{"compound": "a-InGaZnO4 model prepared by cooling at 270 K/ps", "system": "In atom (bonded to 5 O; 3.42 Å from the defect) at an O vacancy holding two H (charge +2; as one H on metal and a hydroxyl; the missing O was bonded to 1 In, 1 Ga and 2 Zn; nearest metals Ga at 1.8 Å, In at 2.1 Å, Zn at 2.4 Å, Zn at 2.5 Å and In at 3.5 Å)", "method": "r²SCAN", "remark": "not checked against measurements; a learned potential made the glass; without the cell's charged background, about 0.2 eV higher per unit of positive charge; with the core hole its sign may differ", "In 1s binding energy shift without final-state effects, relative to the In average in the defect-free film [eV]": 0.26, "initial-state chemical shift of the In 1s XPS binding energy from the same atom's defect-free value [eV]": 0.04}